Relaxed structures from a DFT study of C on Sb's site at the Sb core of the 30° Shockley partial in GaSb (F-43m)

They can include metastable forms and reference structures, such as a clean host or a free molecule. Learned potentials proposed many of the starting structures, and made any amorphous part.

The defect in the dipole's cell (CGa288Sb287, charge -1), relaxed in r2SCAN:
576
Lattice="23.1983 -21.2788 1.0439 21.9976 21.2788 -0.9209 0 0 17.3492" pbc="T T T"
Sb 13.52 10.183 -0.388
Ga 31.046 11.166 -0.354
Sb 18.604 6.633 -0.199
Sb 26.133 6.637 -0.165
Ga 21.116 7.514 -0.164
Ga 28.626 7.528 -0.226
Sb 21.094 10.168 -0.178
Sb 28.594 10.181 -0.228
Ga 16.046 11.055 -0.248
Ga 23.602 11.053 -0.174
Sb 16.075 13.72 -0.218
Ga 26.104 14.6 -0.19
Sb 26.275 17.241 -0.161
Sb 23.707 3.089 -0.079
Ga 18.662 3.979 -0.128
Ga 26.2 3.983 -0.108
Sb 23.607 13.704 -0.134
Ga 18.601 14.594 -0.143
Sb 18.674 17.252 -0.052
Ga 16.432 0.438 0.048
Ga 23.821 0.434 0.049
Ga 21.202 18.144 -0.026
Sb 13.985 -0.492 0.131
Ga 6.886 -3.377 0.278
Ga 13.922 -3.154 0.255
Ga 29.062 -3.092 0.263
Sb 31.693 -7.501 0.433
Sb 11.491 -4.223 0.431
Sb 34.231 -3.873 0.434
Ga 11.584 -6.824 0.509
Ga 34.212 -6.56 0.536
Sb 9.024 -7.46 0.561
Sb 6.69 -0.618 0.85
Ga 36.782 -3.032 0.931
Ga 4.283 0.405 1.024
Sb 44.605 -0.466 1.179
Ga 42.13 0.442 1.247
Sb 4.601 3.067 1.301
Sb 36.937 -0.385 1.409
Ga 7.13 3.992 1.386
Sb 7.183 6.652 1.485
Ga 37.319 4.06 1.62
Sb 37.353 6.698 1.656
Ga 9.719 7.5 1.693
Sb 12.356 3.038 1.832
Sb 34.83 3.233 1.823
Ga 32.347 7.614 1.783
Sb 32.315 10.263 1.795
Ga 12.259 11.1 1.754
Ga 14.859 3.971 1.949
Sb 14.811 6.633 1.862
Sb 29.885 6.652 1.933
Sb 17.317 10.178 1.934
Sb 10.365 -0.717 1.993
Ga 29.946 3.994 2.002
Sb 22.373 6.625 2.015
Ga 17.33 7.517 1.955
Ga 24.875 7.51 2.006
Sb 24.847 10.162 1.994
Ga 19.836 11.056 1.989
Ga 27.343 11.056 1.951
Sb 19.856 13.715 2.027
Sb 27.345 13.701 1.969
Ga 22.371 14.598 2.042
Sb 32.521 -0.429 2.132
Sb 19.934 3.087 2.065
Sb 27.462 3.095 2.064
Ga 22.437 3.971 2.076
Sb 22.48 17.254 2.107
Ga 25.02 18.139 2.052
Sb 25.126 -0.452 2.208
Ga 12.713 0.425 2.249
Ga 20.077 0.436 2.236
Ga 27.618 0.44 2.166
Ga 22.778 -17.276 2.347
Sb 17.585 -0.454 2.279
Sb 20.27 -18.17 2.382
Sb 22.838 -14.618 2.43
Ga 25.353 -13.74 2.439
Ga 22.825 -6.644 2.438
Sb 15.198 -4.006 2.441
Sb 22.758 -3.989 2.366
Ga 17.695 -3.11 2.373
Ga 25.262 -3.106 2.372
Ga 17.849 -13.708 2.494
Sb 17.851 -11.058 2.519
Sb 25.372 -11.077 2.472
Ga 20.35 -10.178 2.472
Ga 27.885 -10.189 2.521
Sb 20.323 -7.525 2.453
Sb 27.876 -7.528 2.493
Ga 15.295 -6.658 2.528
Sb 30.352 -3.975 2.477
Ga 32.865 -3.047 2.531
Ga 30.393 -6.636 2.575
Ga 10.324 -3.307 2.616
Sb 32.944 -11.096 2.686
Ga 12.84 -10.212 2.658
Sb 12.822 -7.575 2.69
Sb 35.481 -7.498 2.741
Sb 7.814 -4.064 2.737
Ga 34.81 0.72 2.662
Ga 7.848 -6.695 2.817
Ga 8.093 0.389 2.935
Ga 38.016 -6.651 2.984
Sb 38.076 -3.988 3.073
Ga 40.63 -3.128 3.17
Sb 3.08 -0.473 3.204
Ga 0.604 0.44 3.276
Sb 40.895 -0.472 3.402
Ga 38.428 0.397 3.506
Sb 8.428 3.023 3.518
Sb 38.541 3.09 3.733
Ga 36.108 7.565 3.844
Ga 10.986 3.87 3.92
Sb 10.993 6.566 3.893
Ga 33.619 4.196 3.977
Sb 33.577 6.808 3.968
Ga 13.513 7.497 4.004
Sb 13.52 10.18 3.951
Ga 31.09 11.072 4.02
Sb 18.597 6.628 4.142
Ga 28.632 7.527 4.111
Sb 28.597 10.175 4.108
Ga 16.044 11.063 4.09
Sb 16.071 13.731 4.123
Sb 16.145 3.086 4.161
Sb 31.206 3.103 4.155
Ga 18.659 3.971 4.215
Ga 26.2 3.972 4.229
Sb 26.139 6.627 4.171
Ga 21.109 7.508 4.176
Sb 21.09 10.165 4.161
Ga 23.598 11.049 4.167
Sb 23.615 13.705 4.201
Ga 18.6 14.597 4.2
Ga 26.125 14.583 4.162
Sb 26.176 17.241 4.239
Ga 31.274 0.42 4.309
Sb 23.708 3.086 4.255
Sb 18.681 17.255 4.288
Ga 21.216 18.145 4.298
Sb 21.379 -0.453 4.391
Sb 28.804 -0.45 4.39
Ga 16.275 0.439 4.423
Ga 23.867 0.434 4.369
Sb 24.015 -18.173 4.506
Ga 26.544 -17.29 4.512
Sb 18.981 -3.993 4.544
Ga 21.479 -3.107 4.519
Sb 13.775 -0.482 4.536
Ga 19.027 -17.274 4.57
Sb 19.084 -14.615 4.644
Sb 26.605 -14.625 4.609
Ga 21.586 -13.728 4.607
Sb 21.598 -11.07 4.639
Ga 24.107 -10.19 4.636
Sb 24.085 -7.531 4.617
Ga 26.596 -6.651 4.646
Ga 19.064 -6.645 4.621
Sb 26.535 -3.995 4.566
Ga 13.987 -3.133 4.638
Ga 29.044 -3.097 4.608
Ga 29.123 -13.727 4.685
Sb 29.158 -11.062 4.706
Ga 16.597 -10.178 4.697
Sb 16.571 -7.529 4.683
Sb 14.111 -11.083 4.791
Ga 31.684 -10.177 4.827
Sb 31.7 -7.498 4.77
Sb 34.254 -3.874 4.77
Ga 11.543 -6.659 4.853
Ga 34.223 -6.561 4.87
Sb 11.508 -3.994 4.866
Sb 9.064 -7.564 4.981
Ga 6.681 -3.155 5.033
Ga 36.829 -3.074 5.249
Sb 6.928 -0.49 5.195
Ga 34.897 0.72 5.178
Ga 4.433 0.436 5.33
Sb 44.533 -0.464 5.548
Ga 42.053 0.442 5.632
Sb 4.604 3.095 5.631
Sb 37.181 -0.452 5.692
Ga 7.147 3.959 5.684
Sb 7.196 6.63 5.802
Ga 37.345 4.067 5.919
Sb 37.359 6.704 5.993
Ga 9.725 7.496 6.022
Sb 34.866 3.225 6.072
Ga 12.26 11.101 6.091
Sb 12.314 3.019 6.187
Sb 14.797 6.617 6.205
Ga 32.349 7.591 6.183
Sb 32.333 10.224 6.188
Ga 14.839 3.948 6.294
Ga 29.934 3.992 6.304
Sb 29.877 6.647 6.277
Ga 17.319 7.506 6.294
Ga 24.877 7.505 6.339
Sb 17.311 10.169 6.269
Sb 24.844 10.156 6.332
Ga 19.831 11.047 6.327
Ga 27.343 11.036 6.293
Sb 27.331 13.683 6.331
Sb 32.745 -0.369 6.411
Sb 19.942 3.089 6.402
Sb 27.452 3.09 6.406
Ga 22.443 3.97 6.414
Sb 22.375 6.624 6.351
Sb 19.858 13.705 6.362
Ga 22.373 14.59 6.381
Ga 24.949 18.152 6.435
Ga 20.111 0.439 6.536
Ga 27.567 0.436 6.549
Sb 22.441 17.247 6.462
Sb 17.631 -0.458 6.555
Sb 25.087 -0.458 6.575
Sb 20.257 -18.169 6.723
Ga 22.768 -17.274 6.686
Sb 22.742 -3.991 6.708
Ga 17.737 -3.112 6.716
Ga 25.248 -3.11 6.712
Sb 22.833 -14.616 6.768
Ga 17.853 -13.703 6.827
Ga 25.346 -13.731 6.777
Sb 25.373 -11.069 6.808
Ga 20.347 -10.176 6.812
Sb 20.317 -7.522 6.797
Sb 27.886 -7.518 6.83
Ga 22.819 -6.646 6.78
Sb 15.259 -4.014 6.798
Sb 30.375 -3.953 6.807
Ga 12.559 0.412 6.762
Sb 17.848 -11.053 6.86
Ga 27.889 -10.181 6.863
Ga 15.313 -6.667 6.86
Ga 30.406 -6.62 6.909
Ga 32.893 -3.007 6.851
Sb 32.947 -11.1 7.021
Ga 12.847 -10.224 6.964
Sb 12.836 -7.589 6.962
Sb 35.48 -7.496 7.082
Ga 10.299 -3.275 7.146
Ga 7.822 -6.713 7.178
Ga 38.013 -6.644 7.334
Sb 7.806 -4.076 7.255
Sb 38.074 -3.98 7.438
Ga 40.633 -3.118 7.52
Sb 3.125 -0.457 7.48
Ga 7.94 0.458 7.502
Ga 0.649 0.447 7.563
Sb 10.29 -0.683 7.76
Sb 40.785 -0.452 7.797
Ga 38.294 0.483 7.943
Sb 8.393 3.075 7.887
Sb 38.515 3.143 8.084
Sb 10.984 6.576 8.236
Ga 36.106 7.575 8.185
Ga 10.973 3.887 8.275
Ga 33.635 4.035 8.302
Sb 33.614 6.696 8.317
Ga 13.508 7.5 8.344
Sb 13.52 10.18 8.288
Ga 16.047 11.056 8.428
Ga 31.072 11.085 8.369
Sb 16.162 3.083 8.497
Sb 31.173 3.131 8.485
Ga 18.664 3.981 8.549
Sb 18.603 6.636 8.478
Sb 26.129 6.626 8.512
Ga 21.115 7.511 8.513
Ga 28.623 7.514 8.455
Sb 21.09 10.166 8.5
Sb 28.592 10.164 8.454
Ga 23.598 11.047 8.507
Sb 16.081 13.722 8.457
Sb 23.605 13.701 8.547
Ga 18.61 14.596 8.535
Ga 26.109 14.579 8.523
Ga 31.402 0.487 8.555
Sb 23.704 3.083 8.597
Ga 26.198 3.974 8.569
Sb 26.142 17.233 8.596
Sb 18.701 17.254 8.63
Sb 21.328 -0.454 8.746
Sb 28.908 -0.441 8.688
Ga 16.449 0.444 8.732
Ga 23.819 0.43 8.725
Ga 21.239 18.146 8.67
Sb 24.019 -18.168 8.838
Ga 26.541 -17.275 8.85
Sb 14.008 -0.49 8.824
Ga 19.026 -17.271 8.914
Sb 26.607 -14.617 8.942
Ga 21.585 -13.729 8.947
Sb 18.975 -3.99 8.908
Sb 26.545 -3.984 8.898
Ga 21.473 -3.107 8.87
Ga 29.059 -3.092 8.936
Sb 19.081 -14.612 8.983
Ga 29.135 -13.751 9.014
Sb 21.602 -11.07 8.975
Sb 29.162 -11.078 9.039
Ga 16.587 -10.182 9.042
Ga 24.11 -10.188 8.975
Sb 16.557 -7.53 9.035
Sb 24.093 -7.529 8.953
Ga 19.051 -6.644 8.967
Ga 26.602 -6.642 8.98
Ga 14.018 -3.154 8.983
Sb 14.088 -11.057 9.141
Sb 31.694 -7.503 9.108
Sb 34.236 -3.873 9.106
Ga 31.683 -10.183 9.162
Ga 11.607 -6.834 9.179
Ga 34.214 -6.561 9.209
Sb 11.614 -4.224 9.194
Sb 9.072 -7.566 9.328
Ga 6.629 -3.146 9.518
Ga 36.789 -3.034 9.601
Sb 6.664 -0.467 9.628
Ga 4.229 0.464 9.728
Sb 44.62 -0.463 9.863
Ga 42.141 0.44 9.924
Sb 4.573 3.107 9.98
Sb 36.94 -0.387 10.08
Ga 7.13 3.96 10.062
Sb 7.185 6.629 10.16
Ga 37.321 4.059 10.296
Sb 37.354 6.697 10.333
Ga 9.717 7.491 10.37
Ga 12.257 11.095 10.429
Sb 12.349 3.033 10.51
Sb 34.831 3.231 10.499
Sb 14.809 6.63 10.538
Ga 32.349 7.615 10.491
Sb 32.318 10.263 10.538
Ga 14.854 3.968 10.624
Sb 29.886 6.653 10.617
Ga 17.327 7.516 10.632
Sb 17.316 10.177 10.611
Ga 27.345 11.058 10.631
Sb 10.361 -0.714 10.69
Sb 19.935 3.088 10.742
Sb 27.462 3.096 10.742
Ga 29.946 3.995 10.682
Sb 22.374 6.626 10.691
Ga 24.876 7.512 10.682
Sb 24.849 10.164 10.672
Ga 19.835 11.055 10.668
Sb 19.857 13.714 10.707
Sb 27.348 13.704 10.677
Ga 22.373 14.599 10.731
Sb 32.521 -0.43 10.805
Ga 27.618 0.441 10.842
Ga 22.438 3.972 10.753
Sb 22.483 17.254 10.837
Ga 25.022 18.141 10.839
Sb 25.126 -0.452 10.885
Ga 12.716 0.422 10.936
Ga 20.083 0.438 10.916
Ga 22.778 -17.275 11.026
Sb 22.759 -3.989 11.043
Ga 25.263 -3.105 11.048
Sb 17.595 -0.455 10.963
Sb 20.272 -18.171 11.056
Sb 22.838 -14.618 11.105
Ga 25.352 -13.739 11.12
Sb 25.371 -11.077 11.148
Ga 20.351 -10.179 11.147
Sb 20.324 -7.525 11.13
Ga 22.826 -6.645 11.114
Sb 30.352 -3.975 11.149
Ga 17.709 -3.11 11.081
Ga 17.85 -13.709 11.168
Sb 17.852 -11.059 11.195
Ga 27.885 -10.19 11.192
Sb 27.876 -7.528 11.165
Ga 15.297 -6.657 11.214
Ga 30.392 -6.637 11.248
Sb 15.217 -4.005 11.187
Ga 32.865 -3.049 11.201
Ga 12.839 -10.203 11.344
Ga 10.323 -3.309 11.318
Ga 34.812 0.716 11.332
Sb 32.942 -11.103 11.361
Sb 12.82 -7.565 11.384
Sb 35.481 -7.501 11.414
Ga 7.847 -6.682 11.526
Ga 38.016 -6.654 11.657
Sb 7.826 -4.053 11.705
Sb 38.077 -3.991 11.744
Ga 8.108 0.378 11.728
Ga 40.631 -3.13 11.842
Sb 3.083 -0.469 11.912
Ga 0.605 0.441 11.971
Sb 40.896 -0.473 12.075
Ga 38.429 0.395 12.178
Sb 8.422 3.018 12.221
Sb 38.543 3.087 12.407
Ga 36.111 7.568 12.522
Ga 10.982 3.857 12.608
Sb 10.989 6.556 12.571
Sb 13.516 10.173 12.627
Ga 33.624 4.186 12.659
Sb 33.586 6.796 12.657
Ga 13.507 7.489 12.681
Ga 31.069 11.166 12.741
Sb 16.139 3.081 12.837
Sb 31.208 3.101 12.832
Sb 18.597 6.627 12.817
Sb 26.146 6.641 12.848
Ga 28.638 7.544 12.791
Sb 21.095 10.167 12.838
Sb 28.604 10.198 12.791
Ga 16.039 11.057 12.766
Ga 23.604 11.056 12.847
Sb 16.063 13.725 12.799
Sb 23.713 3.093 12.931
Ga 18.655 3.97 12.891
Ga 26.204 3.983 12.905
Ga 21.11 7.511 12.852
Sb 23.62 13.708 12.884
Ga 18.59 14.593 12.876
Ga 26.122 14.604 12.875
Ga 23.873 0.44 13.047
Ga 31.276 0.418 12.984
Sb 26.296 17.248 12.992
Sb 18.657 17.252 12.97
Ga 21.184 18.141 12.993
Sb 21.387 -0.45 13.069
Sb 28.805 -0.451 13.065
Ga 16.272 0.434 13.102
Sb 24.013 -18.172 13.188
Ga 19.029 -17.275 13.245
Ga 26.541 -17.287 13.214
Sb 19.001 -3.994 13.236
Sb 26.538 -3.995 13.239
Ga 21.494 -3.104 13.202
Sb 13.769 -0.489 13.218
Sb 19.087 -14.616 13.318
Sb 26.604 -14.624 13.294
Ga 21.588 -13.729 13.283
Sb 21.6 -11.071 13.313
Ga 24.108 -10.191 13.314
Sb 24.087 -7.533 13.293
Ga 26.597 -6.651 13.319
Ga 19.066 -6.647 13.301
Ga 29.047 -3.097 13.281
Ga 29.123 -13.73 13.355
Sb 29.157 -11.064 13.376
Ga 16.602 -10.179 13.375
Sb 16.573 -7.531 13.366
Sb 31.698 -7.5 13.443
Sb 34.25 -3.876 13.441
Ga 13.902 -3.141 13.359
Sb 14.115 -11.079 13.472
Ga 31.683 -10.179 13.499
Ga 11.511 -6.614 13.523
Ga 34.221 -6.563 13.543
Sb 11.383 -3.956 13.644
Sb 9.018 -7.444 13.752
Ga 34.9 0.71 13.847
Ga 36.825 -3.077 13.918
Sb 6.978 -0.594 13.983
Ga 4.479 0.382 14.036
Sb 44.519 -0.467 14.23
Ga 6.92 -3.341 14.252
Ga 42.043 0.444 14.309
Sb 4.621 3.061 14.311
Sb 37.183 -0.457 14.363
Ga 7.144 3.978 14.372
Sb 7.193 6.643 14.478
Ga 37.347 4.064 14.592
Sb 34.873 3.21 14.747
Sb 37.364 6.701 14.666
Ga 9.724 7.498 14.697
Ga 12.257 11.101 14.765
Sb 12.291 2.974 14.869
Sb 14.786 6.598 14.881
Ga 32.348 7.603 14.857
Sb 17.305 10.159 14.943
Sb 32.332 10.242 14.861
Ga 14.818 3.922 14.969
Ga 29.937 3.996 14.978
Sb 22.393 6.646 15.025
Sb 29.88 6.652 14.951
Ga 17.309 7.494 14.968
Ga 24.898 7.546 15.013
Sb 24.887 10.209 15.006
Ga 19.824 11.04 15.001
Ga 27.394 11.135 14.968
Sb 19.847 13.698 15.037
Sb 27.44 13.806 15.009
Sb 32.747 -0.372 15.085
Sb 19.949 3.098 15.076
Sb 27.455 3.095 15.08
Ga 22.451 3.988 15.088
Ga 22.36 14.585 15.056
Sb 22.423 17.24 15.138
Ga 24.937 18.114 15.109
Sb 17.634 -0.456 15.229
Ga 20.115 0.445 15.21
Ga 27.57 0.44 15.224
Sb 25.092 -0.455 15.251
Sb 20.256 -18.169 15.4
Ga 22.768 -17.274 15.368
Sb 22.833 -14.617 15.445
Sb 22.756 -3.991 15.386
Ga 17.728 -3.11 15.39
Ga 25.259 -3.108 15.388
Ga 12.489 0.342 15.431
Ga 17.858 -13.705 15.501
Ga 25.347 -13.733 15.461
Sb 17.854 -11.056 15.535
Sb 25.373 -11.071 15.487
Ga 20.352 -10.178 15.488
Ga 27.888 -10.181 15.534
Sb 20.322 -7.525 15.473
Sb 27.886 -7.518 15.503
Ga 15.298 -6.668 15.535
Ga 22.823 -6.646 15.455
Sb 15.244 -4.016 15.473
Sb 30.376 -3.954 15.481
Ga 32.893 -3.01 15.525
Ga 12.845 -10.203 15.636
Sb 12.814 -7.569 15.63
Ga 30.406 -6.621 15.582
Sb 32.944 -11.099 15.695
Sb 35.475 -7.497 15.756
Ga 7.821 -6.136 15.877
C 7.836 -4.082 15.916
Ga 9.771 -3.439 15.885
Ga 38.007 -6.647 16.009
Sb 38.055 -3.982 16.113
Ga 40.605 -3.117 16.193
Sb 3.107 -0.487 16.154
Ga 0.645 0.445 16.237
Ga 7.953 0.535 16.199
Sb 10.204 -0.791 16.422
Sb 40.773 -0.453 16.472
Ga 38.286 0.484 16.617
Sb 8.405 3.126 16.572
Sb 38.514 3.143 16.759
Ga 10.983 3.902 16.949
Sb 10.99 6.587 16.91
Ga 36.108 7.575 16.854
Ga 33.638 4.027 16.97
Sb 33.62 6.687 16.977
Ga 13.511 7.505 17.017
Ga 31.404 0.485 17.229
Sb 16.158 3.078 17.17
Sb 31.174 3.129 17.157
Sb 21.331 -0.451 17.419
Sb 28.911 -0.441 17.363
Sb 24.025 -18.173 17.514
Ga 26.558 -17.302 17.529
Ga 21.478 -3.105 17.539
Ga 19.024 -17.27 17.59
Sb 26.612 -14.635 17.619
Ga 21.585 -13.729 17.623
Sb 24.095 -7.528 17.629
Ga 19.05 -6.645 17.637
Sb 18.981 -3.99 17.57
Sb 26.549 -3.985 17.575
Sb 19.081 -14.612 17.659
Ga 29.13 -13.741 17.688
Sb 21.604 -11.07 17.651
Sb 29.159 -11.071 17.713
Ga 16.59 -10.184 17.712
Ga 24.111 -10.187 17.651
Sb 16.556 -7.533 17.702
Ga 26.605 -6.643 17.655
Sb 14.09 -11.057 17.804
Ga 31.682 -10.181 17.836
